With r²SCAN+rVV10//rev-vdW-DF2, we obtain for SiH4(ads) → SiH3(ads) + H(ads) on WSi2(112) (tetragonal, Si termination, O precoverage 14.5 nm⁻²) (cell cross-section 1.24 nm^2) (remark: not checked against measurements; the surface itself rearranges; the layer rearranges into a lower form than its reference; the layer has a lower arrangement that the search missed; may include a further rebuilding of the surface) a reaction energy (each species adsorbed separately) of -0.30 eV.